formula	symmetry	system	functional	remark	DOS within ~0.2 eV of E_F [states/eV per atom]	spin polarisation near the Fermi level [%]
CoFe₃NiPt	P3m1, no. 156	-2.25% isotropic strain within the (0001) plane	DFT-LDA	doubtful	1.155	31.78